At the revTPSS level, molybdenum incorporated on the hafnium sublattice (Mo_Hf) in HfTa2C3 in #139 (1 in every 5 substituted) shows a DOS near E_F (about ±0.4 eV) of 0.303 states/eV per atom.